First-principles data

At the DFT-r2SCAN level, a Zn atom (bonded to 4 O; 2.19 Å from the defect) at an O vacancy holding two H (charge +2; as one H on metal and a hydroxyl; the missing O was bonded to 2 In and 2 Zn; nearest metals In at 2.0 Å, In at 2.2 Å, Zn at 2.2 Å, Zn at 2.3 Å and Ga at 3.4 Å) in InGaZnO4 in a low-density amorphous state at 5.24 g/cm³ (remark: not checked against measurements; a learned potential made the glass; without the cell's charged background, about 0.2 eV higher per unit of positive charge; with the core hole its sign may differ) shows an initial-state ΔBE(Zn 1s) vs. the Zn mean in the defect-free film of 0.31 eV and an initial-state chemical shift of the Zn 1s XPS binding energy from the same atom's defect-free value of 0.38 eV.